When CsMoCl6 (space group R3m) is calculated with r2SCAN+U+rVV10, the mean electron mass is 5.10 m_e.
We ran r2SCAN meta-GGA on SrPbGeO₄ (space group #19) and found that its mean electron mass is 1.40 m_e.
We ran r2SCAN+rVV10 on Ho₂SiI₂ (space group #166) and found that its mean electron mass is 0.31 m_e.
We ran r2SCAN+U on AgVF₅ (space group #15) and found that its mean electron mass is 15.00 m_e.